First-principles data

According to HISS, an O vacancy near the interface of amorphous Al2O3 on bixbyite In2O3(001) (3.0 Å into the amorphous Al2O3 from interface 1, at a site bonded to 3 Al) (remark: one site in one model; shallow levels aren't counted; a lower structure may be missing) has a stable defect charge q over the entire band gap of bixbyite-type In2O3 of 2 e.